Calculated properties

formula & system & theory & remark & result \\
\hline
amorphous Si4O5N2 & one Cl2 molecule & transition-state theory on r2SCAN on r2SCAN+rVV10 geometries & not checked against measurements; a learned potential made the glass; for the intact gas, which may also react with the glass; uncertain by an order of magnitude or more; a real film may be far more permeable & base-10 logarithm of the dilute-gas permeability P in mol/(m s Pa) at 25 °C, median across 5 cells -71.6; base-10 logarithm of the dilute-gas permeability P in mol/(m s Pa) at 200 °C, median across 5 cells -51.3; base-10 logarithm of the dilute-gas permeability P in mol/(m s Pa) at 400 °C, median across 5 cells -40.9; base-10 logarithm of the dilute-gas permeability P in mol/(m s Pa) at 900 °C, median across 5 cells -30.3 \\
a-BN with sp² hybridization & one HF molecule & transition-state theory on r2SCAN+rVV10 & not checked against measurements; the glass is a bond-switching model; for the intact gas, which may also react with the glass; may be too low, as a cell with no path isn't counted; uncertain by an order of magnitude or more; a real film may be far more permeable; in some cells the gas reacts beyond the saddle & base-10 logarithm of the dilute-gas permeability P in mol/(m s Pa) at 200 °C, median across 2 cells -27.7; base-10 logarithm of the dilute-gas permeability P in mol/(m s Pa) at 400 °C, median across 2 cells -23.9 \\
FSG (SiOF) with 7 at.% F (modeled as Si$_{36}$F$_{8}$O$_{68}$) & one NO molecule & transition-state theory on r2SCAN+rVV10 & not checked against measurements; the glass is a bond-switching model; the search can miss sites where the gas takes an electron or reacts; uncertain by an order of magnitude or more; a real film may be far more permeable; in some cells a lower path may be missing & base-10 logarithm of the dilute-gas permeability P in mol/(m s Pa) at 25 °C, median across 5 cells -21.2; base-10 logarithm of the dilute-gas permeability P in mol/(m s Pa) at 200 °C, median across 5 cells -18.9; base-10 logarithm of the dilute-gas permeability P in mol/(m s Pa) at 400 °C, median across 5 cells -17.7; base-10 logarithm of the dilute-gas permeability P in mol/(m s Pa) at 900 °C, median across 5 cells -16.4 \\
silicon (amorphous, hydrogenated, 10 at.% H, cell formula H$_{12}$Si$_{108}$) & one HF molecule & transition-state theory on r2SCAN on r2SCAN+rVV10 geometries & not checked against measurements; a learned potential made the glass; for the intact gas, which may also react with the glass; uncertain by an order of magnitude or more; a real film may be far more permeable; in some cells a lower path may be missing, or another electronic state may be lower, or one of the path's saddles is unconfirmed, so the barrier may be too low & base-10 logarithm of the dilute-gas permeability P in mol/(m s Pa) at 25 °C, median across 5 cells -56.7; base-10 logarithm of the dilute-gas permeability P in mol/(m s Pa) at 200 °C, median across 5 cells -41.1; base-10 logarithm of the dilute-gas permeability P in mol/(m s Pa) at 400 °C, median across 5 cells -33.2 \\
amorphous Si$_{40}$O$_{40}$N$_{18}$C$_{10}$H$_{14}$ cell representing SiOCN with 11 at.% H & one Kr atom & transition-state theory on PBE0-D3(BJ) on r2SCAN+rVV10 geometries & not checked against measurements; the glass is a bond-switching model; uncertain by an order of magnitude or more; a real film may be far more permeable & base-10 logarithm of the dilute-gas permeability P in mol/(m s Pa) at 200 °C, median across 5 cells -29.6; base-10 logarithm of the dilute-gas permeability P in mol/(m s Pa) at 400 °C, median across 5 cells -25.1 \\
amorphous HfO2 & one Ne atom & transition-state theory on r2SCAN on r2SCAN+rVV10 geometries & not checked against measurements; a learned potential made the glass; uncertain by an order of magnitude or more; a real film may be far more permeable; in some cells the gas only turns or shifts at the saddle, or a lower path may be missing & base-10 logarithm of the dilute-gas permeability P in mol/(m s Pa) at 25 °C, median across 5 cells -66.3; base-10 logarithm of the dilute-gas permeability P in mol/(m s Pa) at 200 °C, median across 5 cells -47.0; base-10 logarithm of the dilute-gas permeability P in mol/(m s Pa) at 400 °C, median across 5 cells -37.1 \\
amorphous C$_{96}$H$_{54}$ (a-C:H, [H] = 36 at.%) & one Ar atom & transition-state theory on PBE0-D3(BJ) on r2SCAN+rVV10 geometries & not checked against measurements; the glass is a bond-switching model; uncertain by an order of magnitude or more; a real film may be far more permeable & base-10 logarithm of the dilute-gas permeability P in mol/(m s Pa) at 25 °C, median across 5 cells -49.3; base-10 logarithm of the dilute-gas permeability P in mol/(m s Pa) at 200 °C, median across 5 cells -36.2; base-10 logarithm of the dilute-gas permeability P in mol/(m s Pa) at 400 °C, median across 5 cells -29.6 \\
organosilicate glass (SiCOH) with one methyl group to each Si (modelled as Si22C22O33H66) & one CO2 molecule & transition-state theory on r2SCAN+rVV10 & not checked against measurements; the glass is a bond-switching model; uncertain by an order of magnitude or more; a real film may be far more permeable; in some cells a lower path may be missing, or one of the path's saddles is unconfirmed, so the barrier may be too low, or the gas only turns or shifts at the saddle & base-10 logarithm of the dilute-gas permeability P in mol/(m s Pa) at 25 °C, median across 5 cells -15.8; base-10 logarithm of the dilute-gas permeability P in mol/(m s Pa) at 200 °C, median across 5 cells -15.4; base-10 logarithm of the dilute-gas permeability P in mol/(m s Pa) at 400 °C, median across 5 cells -15.2 \\